Calculated properties

crystal & symmetry & method & valence-band separation E$_{v1}$ − E$_{v2}$ [eV] \\
\hline
Rb$_{2}$Na$_{2}$SeS & P4mm & r2SCAN+rVV10 & 0.00 \\